DFT results

[RPBE on rescaled r2SCAN geometries] Ni2Si in Pnma, #62, V_Ni–Br complex, the lowest of the inequivalent Ni sites, Br next to 9 Ni and 1 Si, one Si atom moved from its own site to a site of Ni (remark: not checked against measurements; the whole cell distorts with the interstitial, so it may depend much on the cell's size; the small cell strains the interstitial, raising its energy; includes the vacancy's move to another kind of site): binding energy of interstitial bromine to the vacancy excluding ZPE (positive for attraction) = 2.57 eV, energy released when the vacancy captures an interstitial Br atom (positive if exothermic, with r²SCAN zero-point correction) = 2.57 eV
[RPBE on rescaled r2SCAN geometries] Ni3Al in Pm-3m, #221, V_Ni–Br complex, Br next to 8 Ni and 4 Al (remark: not checked against measurements; run without spin, though r2SCAN would give the crystal moments; the small cell strains the interstitial, raising its energy): binding energy of interstitial bromine to the vacancy excluding ZPE (positive for attraction) = 4.17 eV, energy released when the vacancy captures an interstitial Br atom (positive if exothermic, with r²SCAN zero-point correction) = 4.20 eV
[r²SCAN] TiSi2 in Cmcm, Br trapped at a vacancy of Ti, Br next to 8 Si (remark: not checked against measurements; the lowest interstitial has a host atom off its site, which may take a high barrier to reach): binding energy of interstitial bromine to the vacancy excluding ZPE (positive for attraction) = 3.08 eV, interstitial Br–vacancy binding energy including zero-point energy (positive = attractive) = 3.08 eV
[r²SCAN] TiAl3 in I4/mmm, #139, V_Ti–Br complex, Br next to 3 Ti and 9 Al, one Al atom moved from its own site to a site of Ti (remark: not checked against measurements): binding energy of interstitial bromine to the vacancy excluding ZPE (positive for attraction) = 3.54 eV, interstitial Br–vacancy binding energy including zero-point energy (positive = attractive) = 3.54 eV